First-principles data

Within HISS, a Si dangling bond (backed by three Si) near the interface of SiO2 on Si0.75Ge0.25(001) strained to Si (0.8 Å into the Si0.75Ge0.25 from interface 2, total charge +1, reaction: Si-H + H in a bond of the channel → bare Si + H2) (remark: one path at one site in one model; the H2 is bound to the site; the same calculation in HSE06 missed its lab check) is found to have an energy of the transition structure minus the summed energies of a lone neutral dangling bond, a gas-phase H₂ molecule and a hole at the Si₀.₇₅Ge₀.₂₅ VB maximum of 0.65 eV and an E_final − [E(isolated DB⁰) + E(H₂, gas) + E(h⁺ at Si₀.₇₅Ge₀.₂₅ VBM)] of 0.21 eV.